{"compound": "MoFe2Al intermetallic", "space_group": "Fm-3m, No. 225", "method": "MACE-MPA-0 (machine-learned potential)", "frequency of the lowest Γ-point optical mode (negative values denote imaginary frequencies) [cm⁻¹]": 182.1}
{"compound": "HfTi2TaSi4", "space_group": "Pmmm", "system": "at 16 GPa", "method": "LAK", "computed E_gap [eV]": 0.0}
{"compound": "Nb2ZrN3 (niobium zirconium nitride)", "space_group": "P2/m, No. 10", "method": "r2SCAN", "E_form [eV per atom]": -1.4}
{"compound": "BaPb3 intermetallic", "space_group": "R-3m, No. 166", "method": "r2SCAN", "average DOS within approximately ±0.4 eV of the Fermi level [states/eV per atom]": 0.478}
{"compound": "Mn3FeSi4 (manganese iron silicide)", "space_group": "R3, No. 146", "system": "applied [1-100]–[0001] shear of +4.5%", "method": "PBEsol", "computed E_gap [eV]": 0.0}
{"compound": "ordered W0.5Mo0.5N", "space_group": "P-3m1, No. 164", "method": "PW91", "remark": "doubtful: it includes the strain energy of another functional's geometry", "E_form [eV per atom]": -0.3}
{"compound": "Pb2Zn2SeSTe2", "space_group": "P3m1", "method": "PBE", "frequency of the lowest Γ-point optical mode (negative values denote imaginary frequencies) [cm⁻¹]": -50.32}
{"compound": "ordered In0.5Al0.5P", "space_group": "P3m1, No. 156", "system": "cell parameters taken from GaAlP2", "method": "PBE", "frequency of the lowest Γ-point optical mode (negative values denote imaginary frequencies) [cm⁻¹]": 53.86, "average ε_∞": 8.893}